Within r2SCAN+rVV10, the ligand transfer F* + GeCl4 → Cl* + GeFCl3, which hands Cl to a top In atom (originally bonded to 6 F) on (01$\bar{1}$2) InF$_{3}$ surface (1.17 nm² cell) is found to have a new chlorine–indium bond length in the product of 2.55 Å.

The ligand transfer F* + SiCl2(CH3)2 → Cl* + SiFCl(CH3)2, which hands Cl to a top In atom (originally bonded to 3 O and 3 F) on surface-fluorinated bixbyite In$_{2}$O$_{3}$(111) (F coverage: 3.4 atoms/nm²) (1.78 nm² cell) was studied in r2SCAN+rVV10, where its new chlorine–indium bond length in the product equals 2.62 Å.